Simulation summary

| formula | symmetry | method | result |
|---|---|---|---|
| C9H8N2O | P-1 | r2SCAN+rVV10 | mean atoms-in-molecules (AIM) basin volume for C 9.5 Å^3; mean atoms-in-molecules (AIM) basin volume for H 5.8 Å^3; mean atoms-in-molecules (AIM) basin volume for O 18.3 Å^3; mean atoms-in-molecules (AIM) basin volume for N 14.6 Å^3 |
| YRbTe$_{2}$ | P6$_{3}$/mmc, hexagonal | r2SCAN+rVV10 | mean atoms-in-molecules (AIM) basin volume for Rb 29.5 Å^3; mean atoms-in-molecules (AIM) basin volume for Y 16.6 Å^3; mean atoms-in-molecules (AIM) basin volume for Te 50.0 Å^3 |